Formula; Symmetry; Case; Method; Remark; Result
Zr2Se3Te; -; ultrathin sheet; r2SCAN; -; "cell parameter a 3.866 Å; length of lattice vector b 6.690 Å; vertical height h between the lowest and highest atoms 3.385 Å"
Sr5Se4Te; I4/m; -; r²SCAN+D3(BJ); -; volume per atom 31.7 Å^3/atom
WTi3Mo2C6; C2/m, monoclinic; (100) surface, film thickness 9.2 Å; r2SCAN; -; electronic density of states near the Fermi level (within about 0.2 eV) 0.385 states/eV per atom
Cd3InGaO6; R3m, rhombohedral; nitrogen at the oxygen position (NO) (site 5 of 6), N doping level: 4.17%; PBEsol; -; "M_tot per cell 0.970 μB; max. atomic spin moment m_s 0.390 μB"
InClBr2; P1, triclinic; iodine at the chlorine position (ICl) (site 2 of 2), site fraction 1/8; rVV10; -; substitution energy 0.63 eV
Pt2Au; I4/mmm, tetragonal; (100) surface, film thickness 5.6 Å; HSE06; -; WF 5.44 eV
Y3GeTe2; Immm; (100) surface, 4.2 Å film; HSE06; -; theoretical band-gap energy 0.00 eV
Al2Ge2O7; P21/c, monoclinic; -; MACE-MPA-0 (machine-learned potential); -; heat of formation -2.39 eV per atom
Ta2Co; I4/mcm, tetragonal; aluminum at the cobalt position (AlCo), site fraction 1/8; PET-OMat-S (machine-learned potential); -; substitution energy 0.69 eV
LaPdCuSn2; P21/m, monoclinic; (010) surface, film thickness 8.9 Å; mBEEF; doubtful: it includes the strain energy of another functional's geometry; γ_surf 1.02 J m⁻²
Ti2RhC; R-3m, rhombohedral; (11-20) surface, film thickness 4.4 Å; HSE06; doubtful: it includes the strain energy of another functional's geometry; γ_surf 2.68 J m⁻²
zeta-V4C3; -; (10-11) surface, film thickness 5.0 Å; r²SCAN+D3(BJ)-ATM; -; WF 4.78 eV